Simulation summary

The P(Se) defect (next to 3 Hf) in HfTaSe₄ (space group P3̄m1) (1/16 substitution) was studied in r2SCAN+D3(BJ), where its substitution energy E_sub equals 1.82 eV.
A (10-10) film of Al6C3SeS2 (about 10 Å thick ({11-20} on the underlying hexagonal axes), with Sc for the outermost Al) was studied in DFT-PBE, where its calculated E_g (direct) equals 1.544 eV.
A two-dimensional (2D) nanosheet of nickel monotelluride (NiTe) (space group R3̄m) (N = 2 layers) was studied in PBE+D3(BJ), where its mean density of states in a window of roughly ±0.2 eV centred on E_F equals 0.734 states/eV per atom.
fcc platinum(001) surface (3.9 Å slab) was studied in MEAM (force field), where its surface formation energy equals 2.25 J/m^2. When Pt (Fm-3m) is measured, the mean surface energy is 2.28 J/m² (at the melting point).